At the DFT (PBE) level, IrCo₄Al₇ intermetallic in Pmmm ((001)-plane biaxial strain: +0.5%) shows a near-Fermi-level density of states (DOS, window half-width ≈ 0.4 eV) of 0.638 states/eV per atom, an energy difference ΔE with respect to the unstrained lattice of 0.789 meV/atom and an average of the two in-plane principal stresses (tension taken as positive) of 1.787 GPa.